DFT results

Calculations on a nearest-neighbor Ge_Zr–Nb_Zr pair in m-zirconium oxide (charge 0, spin 1/2, about C1 symmetry, nucleus: O with 1 Nb at 2.07 Å and 2 Zr at 2.11 to 2.20 Å, 2.6 Å from the atom with the most spin) with r2SCAN on HSE06 geometries (remark: this charge is never the stable one) yield a quadrupolar coupling constant χ of oxygen-17 of -1.40 MHz and an atomic spin population (Voronoi partitioning) of 0.059 electrons.

With DD-PBE0 on HSE06 geometries, we obtain for a nearest-neighbor Zr_Hf–H_i pair in monoclinic hafnium dioxide [P2_1/c] (charge 0, spin 1/2, about C1 symmetry, nucleus: O with 3 Hf at 2.13 to 2.26 Å and 1 Zr at 2.17 Å, 2.17 Å from the atom with the most spin) (remark: this charge is never the stable one; the sign means little, as η is near 1) a quadrupolar coupling constant χ of oxygen-17 of 0.50 MHz.

Calculations on a nearest-neighbor S_O–Cu_i pair in low quartz (silicon dioxide) (charge 0, spin 1/2, about C1 symmetry, nucleus: O with 2 Si at 1.64 Å and 1 Cu at 2.15 Å, 2.15 Å from the atom with the most spin) with r2SCAN on HSE06 geometries (remark: this charge is never the stable one) yield a quadrupolar coupling constant χ of oxygen-17 of -4.58 MHz and an atomic spin population (Voronoi partitioning) of 0.016 electrons.

Calculations on a nearest-neighbor La_Hf–P_Si pair in hafnon (hafnium orthosilicate) (charge +1, spin 1/2, about C2v symmetry, nucleus: O with 1 Si at 1.61 Å and 2 Hf at 2.09 to 2.34 Å, 4.18 Å from the atom with the most spin, mean of 2 alike) with r2SCAN on HSE06 geometries (remark: not a gapped ground state in this method) yield a quadrupolar coupling constant χ of oxygen-17 of 2.85 MHz and an atomic spin population (Voronoi partitioning) of 0.060 electrons.

With r2SCAN on HSE06 geometries, we obtain for La on Zr's site next to interstitial H in HfZrO4 [Pc] (polar orthorhombic phase, Hf and Zr in alternate (001) planes, charge +1, spin 1/2, about C1 symmetry, nucleus: O with 1 Zr at 2.13 Å, 2 Hf at 2.15 to 2.24 Å and 1 La at 2.46 Å, 4.68 Å from the atom with the most spin) (remark: a lower, rearranged state exists) a quadrupolar coupling constant χ of oxygen-17 of -1.70 MHz and an atomic spin population (Voronoi partitioning) of 0.023 electrons.

Calculations on F on O's site next to a vacancy of O in rutile GeO2 [P42/mnm] (charge 0, spin 1/2, about C2v symmetry, nucleus: O with 3 Ge at 1.85 to 1.87 Å, 1.87 Å from the atom with the most spin, mean of 2 alike) with r2SCAN on HSE06 geometries yield a quadrupolar coupling constant χ of oxygen-17 of 7.25 MHz and an atomic spin population (Voronoi partitioning) of 0.051 electrons.

Calculations on a nearest-neighbor Ge_Y–Zr_Y pair in bixbyite yttrium(III) oxide (charge +1, spin 1/2, on the Y site with 6 O at a mean 2.28 Å and the Y site with 6 O at a mean 2.28 Å, about C1 symmetry, nucleus: O with 1 Ge at 1.90 Å and 3 Y at 2.37 to 2.52 Å, 1.9 Å from the atom with the most spin) with r2SCAN on HSE06 geometries (remark: this charge is never the stable one) yield a quadrupolar coupling constant χ of oxygen-17 of -4.59 MHz and an atomic spin population (Voronoi partitioning) of 0.123 electrons.

With r2SCAN on HSE06 geometries, we obtain for Ta on Al's site in alpha-Al2O3 [R-3c] (charge 0, spin 1, about C3 symmetry, nucleus: O with 3 Al at 1.81 to 1.97 Å and 1 Ta at 2.05 Å, 2.05 Å from the atom with the most spin, mean of 3 alike) a quadrupolar coupling constant χ of oxygen-17 of 1.85 MHz and an atomic spin population (Voronoi partitioning) of 0.101 electrons.